At the transition-state theory on rev-vdW-DF2//r2SCAN+rVV10 level, SiHCl3 adsorbed on dimerized Si(100)-(2×1) surface saturated with one H atom per dimer atom (1.18 nm² surface unit cell, gas-phase pressure of 10 Pa) (remark: not checked against measurements) shows a log10(equilibrium coverage) of the molecularly adsorbed species at 250 °C, as a fraction of sites and with reactions neglected of -9.7.